Calculated properties

PET-MAD-S 1.6 (machine-learned potential) gives CSi3 in #160 a ΔHf of 0.23 eV atom⁻¹.